First-principles data

## TaNi2Al2Ge (I4/mmm)
PET-OMat-S (machine-learned potential) results
ΔH_f: -0.38 eV/atom

## C23H11F5Te2S2 (P-1)
BEEF-vdW results
ΔH_f: -0.17 eV/atom

## InIrO6Sr2 (C2/m)
r2SCAN meta-GGA results
remark: doubtful: it includes the strain energy of another functional's geometry
ΔH_f: -2.08 eV/atom

## CaCoIn2 (Cmcm)
optPBE-vdW results
ΔH_f: -0.21 eV/atom

## BiSSc4SeTe (P2/m)
DFT (PBEsol) results
ΔH_f: -1.40 eV/atom

## Al5MoRh2 (Cm)
DFT (PBEsol) results
ΔH_f: -0.49 eV/atom

## Co2AsO6 (P-31m)
r2SCAN meta-GGA results
ΔH_f: -1.15 eV/atom

## AuMg4PdPt2 (R-3m)
rev-vdW-DF2 results
remark: doubtful: the cell isn't fully relaxed
ΔH_f: -0.70 eV/atom

## AgAl6Cu2Ni (P3m1)
PET-OMat-S (machine-learned potential) results
ΔH_f: -0.25 eV/atom

## RbFeO6I (P312)
HSE06 hybrid DFT results
remark: doubtful: two programs disagree under PBEsol
ΔH_f: -0.91 eV/atom

## B5P2AsSb2 (R3m), R3m order with 12% unlike pairs
PET-OMAD-S (machine-learned potential) results
ΔH_f: 0.08 eV/atom

## GeHf2NbO8 (Cmmm)
r2SCAN meta-GGA results
ΔH_f: -3.07 eV/atom